r²SCAN run on low-density amorphous InGaZnO4 (5.53 g/cm³), Zn atom (bonded to 5 O; 3.20 Å from the defect) at interstitial H (charge -1; as a hydroxyl; nearest metals In at 2.5 Å, In at 2.7 Å, Ga at 2.9 Å, In at 3.0 Å and Ga at 3.0 Å) (remark: not checked against measurements; a learned potential made the glass; it may ionize in a larger cell; metals trap two of the electrons, and in HSE06 such forms are almost never as stable as charge +1; without the cell's charged background, about 0.2 eV higher per unit of positive charge; with the core hole its sign may differ) finished: initial-state zinc 1s core-electron binding energy minus its mean value in the film without defects = -0.10 eV, ΔE_B(Zn 1s, initial state) with respect to the same site in the defect-free cell = 0.13 eV